## Co₂Te₃O₇(SeO₃) (Pnma, orthorhombic)
r2SCAN+U results
effective mass of electrons: 1.50 mₑ

## Sr₂TmSbO₆ (P2₁/c, monoclinic)
DFT-r2SCAN results
effective mass of electrons: 0.43 mₑ

## Li₆O(AsO₄)Br (F4̄3m, cubic)
DFT-r2SCAN results
effective mass of electrons: 0.55 mₑ

## Y₂GeAt₂ (R3̄m, rhombohedral)
r2SCAN+rVV10 results
effective mass of electrons: 0.40 mₑ

## yttrium vanadium oxide Y₅V₂O₁₂ (C2/m, monoclinic)
r2SCAN+U results
effective mass of electrons: 3.70 mₑ

## Zn2PuBr8 (C2/m)
r2SCAN+rVV10 results
effective mass of electrons: 15.00 mₑ

## C20H24CuN2O4 (P-1)
r2SCAN+rVV10 results
effective mass of electrons: 21.00 mₑ

## Ni₅(Se₂O₅)₂(HSeO₃)₂Cl₄ (C2/c, monoclinic)
r2SCAN+U results
effective mass of electrons: 6.10 mₑ